formula	system	method	remark	As 3d core-level shift (CLS) from the mean binding energy inside the In0.5Ga0.5As in the absence of the defect [eV]	ΔE_init(As 3d) relative to the mean binding energy inside defect-free In0.5Ga0.5As [eV]	core-hole relaxation part of the As 3d chemical shift with respect to the mean line inside the defect-free In0.5Ga0.5As [eV]
Al2O3 on As-terminated In0.5Ga0.5As(001)	As atom (bonded to 1 Ga at 2.47 Å, 1 As at 2.50 Å and 1 In at 2.65 Å; 5.1 Å from the defect's centre; 0.9 Å into the In0.5Ga0.5As from the interface) at a regular As-As bond with added F (charge -1; 0.2 Å into the In0.5Ga0.5As from the interface) in a stack	PBEsol ΔSCF on HSE06 geometries	atoms' shifts narrowly missed their lab check; one small model of the interface; the alloy is an ordered stand-in; the passivant doesn't stay bonded at the defect	0.12	0.08	0.04